First-principles data

*CH$_{3}$CH$_{2}$CH$_{2}$ → *CH$_{3}$CHCH$_{2}$ + *H over Mo(111) by optB88-vdW//rev-vdW-DF2 (remark: the same calculation in rev-vdW-DF2 missed its lab check) → activation barrier from the adsorbed reactant 0.44 eV
BH$_{2}$N(C(CH$_{3}$)(NCH$_{3}$))(CH$_{3}$)* → BHN(C(CH$_{3}$)(NCH$_{3}$))(CH$_{3}$)* + H* on the Rh(111) surface by optB88-vdW//rev-vdW-DF2 (remark: the same calculation in rev-vdW-DF2 missed its lab check) → activation barrier from the adsorbed reactant 0.03 eV, energy of the transition state relative to the gas-phase reactant -2.67 eV
reaction H2* → 2 H* on Si-terminated tetragonal MoSi2(112) precovered with 14.5 O per nm², surface cell area 1.24 nm² by rev-vdW-DF2 (remark: this method missed its lab check on clean surfaces' barriers; the surface itself rearranges; the layer has a lower arrangement that the search missed; may include a further rebuilding of the surface) → activation barrier from the adsorbed reactant 1.10 eV, reverse activation barrier from the separately adsorbed products 2.18 eV
the reaction SiI3OC(CH3)(CHC(CH3)(O))* → acac* + SiI3* on Si-terminated NiSi2(111), acac: acetylacetonate by r2SCAN+rVV10//rev-vdW-DF2 (remark: the same calculation in rev-vdW-DF2 missed its lab check; a lower, chelated state may have been missed; only an estimate, as no saddle converged) → activation barrier from the adsorbed reactant 0.83 eV
*SiHCH3 → *SiCH3 + *H on the Co/Si-terminated CoSi(100) facet by rev-vdW-DF2 (remark: this method missed its lab check; the top lies below the separated reactants or products) → activation barrier from the adsorbed reactant 0.19 eV
reaction Sc(N(CH3)2)3* → Sc(N(CH3)2)2* + N(CH3)2* on Al/Sc-terminated Al3Sc(111) by r2SCAN+rVV10//rev-vdW-DF2 (remark: the same calculation in rev-vdW-DF2 missed its lab check) → activation barrier from the adsorbed reactant 0.74 eV, energy of the transition state relative to the gas-phase reactant -2.19 eV
the reaction SiClCH3* → CH3* + SiCl* on Si-terminated IrSi(011) (axes b < a < c) by optB88-vdW//rev-vdW-DF2 (remark: the same calculation in rev-vdW-DF2 missed its lab check) → activation barrier from the adsorbed reactant 1.01 eV
CH$_{3}$N(CH$_{2}$)CH$_{2}$CH$_{2}$N(CH$_{3}$)CH$_{3}$* → CH$_{3}$N(CH$_{3}$)CH$_{2}$CH$_{2}$NCH$_{3}$* + CH$_{2}$* on Ni/Si-terminated NiSi(111) by r2SCAN+rVV10//rev-vdW-DF2 (remark: the same calculation in rev-vdW-DF2 missed its lab check) → activation barrier from the adsorbed reactant 0.79 eV
SiBrCl_ads → SiBr_ads + Cl_ads on silicon-terminated TiSi$_{2}$(111) with the C54 structure by RPBE//rev-vdW-DF2 (remark: the saddle has no imaginary mode on a rigid slab; the surface itself rearranges) → activation barrier from the adsorbed reactant 0.75 eV
the reaction Al(iPr-amd)Cl2* → AlCl2* + iPr-amd* on Al/Co-terminated CoAl(110), iPr-amd: N,N'-diisopropylacetamidinate by optB88-vdW//rev-vdW-DF2 (remark: the same calculation in rev-vdW-DF2 missed its lab check; the program warned about an electronic state) → activation barrier from the adsorbed reactant 0.07 eV
reaction Ta(N(CH3)2)4(NH)* → Ta(HN(CH3)2)(N(CH3)2)3N* on N-terminated ε-TaN(10-11) by optB88-vdW//rev-vdW-DF2 (remark: the same calculation in rev-vdW-DF2 missed its lab check) → activation barrier from the adsorbed reactant 0.66 eV
dissociation of adsorbed CO$_{2}$ into adsorbed CO and O on the Al/Rh-terminated RhAl(110) surface by optB88-vdW//rev-vdW-DF2 (remark: the same calculation in rev-vdW-DF2 missed its lab check) → activation barrier from the adsorbed reactant 0.39 eV, energy of the transition state relative to the gas-phase reactant -0.15 eV
the reaction CH3CNHCH3* → CH3CNHCH2* + H* on Ru(10-15) by RPBE//rev-vdW-DF2 → activation barrier from the adsorbed reactant 0.91 eV
*CH$_{2}$C(O)O → *CH$_{2}$CO + *O over Pt(111) by rev-vdW-DF2 (remark: this method missed its lab check) → activation barrier from the adsorbed reactant 0.94 eV
the reaction cyclo[C(CH3)(SiH2)CHCHCHCH]* → (MeCp)* + SiH2* on Sc/Si-terminated ScSi(010) (axes c < a < b) by optB88-vdW//rev-vdW-DF2 (remark: the same calculation in rev-vdW-DF2 missed its lab check; the program warned about an electronic state) → activation barrier from the adsorbed reactant 0.39 eV
N(CH$_{3}$)$_{2}$ transfer from adsorbed Si(CH$_{3}$)$_{3}$(N(CH$_{3}$)$_{2}$) to the W(110) surface (leaving adsorbed Si(CH$_{3}$)$_{3}$) by rev-vdW-DF2 (remark: this method missed its lab check; only an estimate, as no saddle converged) → activation barrier from the adsorbed reactant 0.62 eV, energy of the transition state relative to the gas-phase reactant -0.51 eV
SiClN(CH$_{3}$)$_{2}$* → N(CH$_{3}$)$_{2}$* + SiCl* on Si-terminated CoSi$_{2}$(111) by RPBE//rev-vdW-DF2 → activation barrier from the adsorbed reactant 0.33 eV
reaction Ti(CH3CH(CH3)O)* → Ti(CH3C(CH3)O)* + H* on N/Ti-terminated TiN(100) by rev-vdW-DF2 (remark: this method missed its lab check; the barrier may be too low, as DFT didn't follow the whole path; the top lies below the separated reactants or products) → activation barrier from the adsorbed reactant 0.67 eV
Al(CH$_{3}$)ClF_ads → Al(CH$_{3}$)Cl_ads + F_ads on aluminum-terminated Al$_{3}$Ta(110) by r2SCAN+rVV10//rev-vdW-DF2 (remark: the same calculation in rev-vdW-DF2 missed its lab check; the top lies below the separated reactants or products) → activation barrier from the adsorbed reactant 0.69 eV, energy of the transition state relative to the gas-phase reactant -1.57 eV
CH$_{2}$CHCHC_ads → CHCHCHC_ads + H_ads on aluminum-terminated RuAl(100) by optB88-vdW//rev-vdW-DF2 (remark: the same calculation in rev-vdW-DF2 missed its lab check) → activation barrier from the adsorbed reactant 1.30 eV
*HCHO → *CH$_{2}$ + *O over Ir(111) by rev-vdW-DF2 (remark: this method missed its lab check) → activation barrier from the adsorbed reactant 0.98 eV, energy of the transition state relative to the gas-phase reactant -0.09 eV
dissociation of adsorbed AlHF$_{2}$ into adsorbed AlF$_{2}$ and H on the Al/Ni-terminated NiAl(110) surface by r2SCAN+rVV10//rev-vdW-DF2 (remark: the same calculation in rev-vdW-DF2 missed its lab check) → activation barrier from the adsorbed reactant 0.05 eV, energy of the transition state relative to the gas-phase reactant -2.28 eV
AlCl2I* -> AlCl2* + I* on γ-TiAl(110) with Al termination by r2SCAN+rVV10//rev-vdW-DF2 (remark: the same calculation in rev-vdW-DF2 missed its lab check; the saddle is mainly another motion than the bond's breaking; the slab's lower magnetic state isn't used) → activation barrier from the adsorbed reactant 0.12 eV, energy of the transition state relative to the gas-phase reactant -2.12 eV
the reaction WOF4* → WOF3* + F* on Si-terminated tetragonal WSi2(112) by RPBE//rev-vdW-DF2 (remark: the saddle is mainly another motion than the bond's breaking) → activation barrier from the adsorbed reactant 0.45 eV, energy of the transition state relative to the gas-phase reactant 0.43 eV